{"compound": "aqueous conversion of [Cu(CH4N2O)(H2O)2]⁺ (distorted T-shaped, singlet, ligand bound by 1 carbonyl O) to [Cu(CH4N2O)(H2O)3]⁺ (tetrahedral, singlet, ligand bound by 1 amide N)", "system": "balanced by liquid water; ligand, in any protonation state: urea", "method": "LC-ωPBE-D3(BJ)/SMD//B3LYP-D4 with no outer waters", "remark": "not checked against measurements", "standard Gibbs energy change at 25 °C [kJ/mol]": 20.3}
{"compound": "2H-MoSe2", "system": "substitutional Sn on the Se site", "method": "G0W0@r2SCAN + r2SCAN+rVV10 relaxation energies", "remark": "not converged with the cell's size; not checked against measurements", "trap level Et − Ev (-/2-) [eV]": 0.99}
{"compound": "Zn-Zr co-doped wurtzite Al0.75Sc0.25N with 8.33% Zn and 8.33% Zr on the cation sites", "system": "fully relaxed, single Al28Sc12Zr4Zn4N48 SQS, single domain", "method": "hybrid DFT (HSE06)", "remark": "not checked against measurements", "piezoelectric modulus e33 [C m⁻²]": 2.62, "piezoelectric modulus e31 [C m⁻²]": -0.69, "piezoelectric modulus e15 [C m⁻²]": -0.27, "effective piezoelectric stress coefficient e31,f of a clamped film [C m⁻²]": -2.39}
{"compound": "the aqueous cleavage of the Si-O bond of SiF3-OSiH3 (a cluster model of SiO2) by water (helped by HF)", "system": "3 further explicit waters, etchant at 1 mol/L, associative path", "method": "ωB97M-V/SMD//B3LYP-D4", "remark": "this method missed its lab check; the change with temperature is unreliable", "largest free energy barrier at 80 °C measured from the reactants or any preceding on- or off-pathway minimum [kJ/mol]": 54.7, "log10 of the pseudo-first-order Eyring rate constant per bond in s⁻¹ at 80 °C and 1 mol/L etchant": 4.8}
{"compound": "substitutional F on the O site in amorphous Ga-Zn-O (Ga:Zn = 1:5)", "system": "mean over 4 sites with 3 Zn around the defect's anion, Fermi level at the conduction band minimum, against ½F2 and ½O2", "method": "hybrid DFT (HSE06)", "remark": "a learned potential made the glass; not checked against measurements", "energy of formation for charge state +1 [eV]": -0.35}
{"compound": "Mo", "space_group": "Im-3m, no. 229", "system": "step edge parallel to [001] between (110) terraces, one atomic layer in height, derived from (750) without reconstruction, steps separated by terraces of width 13.3 Å", "method": "DFT-PBEsol", "remark": "the same calculation in r2SCAN+rVV10 missed its lab check", "E_step per period along the step [meV]": 673, "ledge energy per unit length [meV/Å]": 215.3}
{"compound": "polar orthorhombic (Pca21) ZrO2 with Mg on 3.12% of the cation sites and compensating vacancies on 1.56% of the O sites", "system": "(001) film at +3% biaxial strain, one quasi-random Zr31MgO63 cell, lowest unconstrained path found for polarization reversal in 32 formula units", "method": "HSE06 on r2SCAN+rVV10 geometries", "remark": "not checked against measurements; the path passes a structure below both polar states; its saddle is one of uniform reversal", "ΔEsw (switching barrier) [meV per formula unit]": 5.1}
{"compound": "Si(100)-(2×1), with one F on each dimer atom", "system": "etch step F2(g) → F (on a further Si and a further Si) + F (on a further Si), with the surface's Si-Si parted (the first reaction of F2 near the C-Si back bond of (*Si)CF3; once the site has reacted with 2 F2; C in place of the reacting Si atom), 1.18 nm² cell", "method": "r2SCAN+rVV10", "remark": "the saddle may be that of another motion", "outward dipole moment of the cell at the TS relative to the unreacted surface [e Å]": 0.02, "Hirshfeld partial charge on the reacting silicon in the transition state [e]": 0.07}
{"compound": "gas-phase DEA reaction WCl3(OH) + e⁻ → WCl2(OH)⁻ + Cl", "method": "ωB97M-V//ωB97X-D3(BJ)", "remark": "not checked against measurements; a ground state's spin is unsure", "Eth (thermochemical, 0 K) [eV]": 2.51}
{"compound": "hydroxylated m-ZrO2(-111) surface (4.5 bridging OH/nm²)", "system": "reaction O-H* + Hf(NMe2)4 → O-Hf(NMe2)3* + HNMe2 (Hf(NMe2)4 = tetrakis(dimethylamido)hafnium) at a full inhibitor layer of aniline (bound by aniline + OH* → C6H6N* + H2O; 2.3 per nm²), 10 Pa gas pressure, 1.33 nm² cell", "method": "transition-state theory on ωB97M-V//r2SCAN+rVV10", "remark": "not checked against measurements; from a constrained structure, not a true saddle; the top may be a constrained point on the way into the layer; with estimated vibrations", "Arrhenius Ea of the reaction from the adsorbed state at 250 °C [eV]": 0.54, "decadic logarithm of the rate coefficient in s⁻¹ for reaction out of the adsorbed state at 250 °C": 6.8, "decadic logarithm of the reverse reaction rate constant, k in s⁻¹, at 250 °C": 6.6, "base-10 logarithm of the reactive sticking coefficient, 250 °C": -2.9}
{"compound": "gaseous AlFCl", "system": "name: chlorofluoroaluminium", "method": "ωB97M-V without VV10//ωB97X-D3(BJ)", "magnitude of the dipole moment [D]": 1.87}
{"compound": "CH2CCHCCH adsorbed on Al-terminated θ-CuAl2(001)", "method": "rev-vdW-DF2", "nearest surface Al distance from adsorbate C [Å]": 2.00, "longest C-H bond length in the adsorbate [Å]": 1.11, "longest C–C bond in the adsorbed species [Å]": 1.44}
{"compound": "Σ = 13 (510) symmetrical tilt boundary about [001] in b.c.c. tungsten", "method": "DFT (r2SCAN)", "remark": "not checked against measurements", "separation energy [J m⁻²]": 5.96}
{"compound": "Al8Mo3", "space_group": "C2/m, no. 12", "method": "DFT (r2SCAN)", "remark": "it has a gap in HSE06, so may be no metal", "unit cell dimension a [Å]": 9.175, "b-axis length [Å]": 3.6323, "c [Å]": 10.0286}
{"compound": "gaseous ZrH3(SH)⁻", "system": "doublet, anion of: trihydrido(sulfanyl)zirconium", "method": "ωB97X-D3(BJ)", "charge on the Zr atom from Hirshfeld population analysis (HPA) [e]": 0.14, "Hirshfeld charge on each terminal H atom bonded to the central Zr [e]": -0.26, "Hirshfeld charge on the SH ligand [e]": -0.36, "Hirshfeld spin population on the Zr atom": 0.88, "integrated spin density per monoatomic H ligand of the central Zr (Hirshfeld partitioning)": 0.02, "Hirshfeld spin population on the sulfanyl ligand": 0.07}
{"compound": "beta-Ga2O3", "space_group": "C2/m", "system": "F on O's site next to a vacancy of Ga, charge +1, spin 3/2, on the Ga site with 4 O at a mean 1.84 Å and the O site with 3 Ga at a mean 1.91 Å, about Cs symmetry, nucleus: Ga with 6 O at 1.91 to 2.06 Å, 3.42 Å from the atom with the most spin, mean of 2 alike", "method": "DD-PBE0 on HSE06 geometries", "remark": "the ground state is unsure; the sign means little, as η is near 1", "⁶⁹Ga quadrupole coupling constant [MHz]": 10.9}